hexagonal LaMgCu2 (P6_3/mmc, #194), after r2SCAN structural relaxation by LAK -> mean Fermi velocity v_F 5.11 ×10⁵ m/s